Computed values

WC run on Ga3AlN2AsSb in No. 25 (remark: doubtful: it includes the strain energy of another functional's geometry) finished: formation energy = -0.1 eV per atom
RPA@r²SCAN run on PtIr2Cu3 in P-6m2 finished: formation energy = 0.0 eV per atom
HSE06 run on SnAg2Ni2Sb in No. 99 finished: formation energy = 0.0 eV per atom
HSE06 run on Sn3Cd7 in No. 12 finished: formation energy = 0.1 eV per atom
PET-OMAD-S (machine-learned potential) run on In3AsS3 in No. 8 finished: formation energy = -0.4 eV per atom
r2SCAN run on InTaTi2 in No. 123 finished: formation energy = -0.2 eV per atom
PBEsol run on YScCu2Ga2 in P-3m1 finished: formation energy = -0.6 eV per atom
vdW-DF-cx run on SnMnBaSb in No. 63 (remark: doubtful: it includes the strain energy of another functional's geometry) finished: formation energy = -0.4 eV per atom
LDA run on AuScO2 in No. 166 finished: formation energy = -2.5 eV per atom
r2SCAN run on CuLuO2 in No. 166 finished: formation energy = -2.6 eV per atom
HSE06 run on LaOH in R-3m finished: formation energy = -2.3 eV per atom
PET-OMat-S (machine-learned potential) run on Al2GaSb3 in No. 44 finished: formation energy = -0.1 eV per atom